DFT results

r²SCAN+D3(BJ) gives monoclinic ordered Hf₀.₅Zr₀.₅Cl₄ (space group P2, #3) a mixing enthalpy with respect to P2/c HfCl₄ and P2/c ZrCl₄ of -0.112 meV atom⁻¹.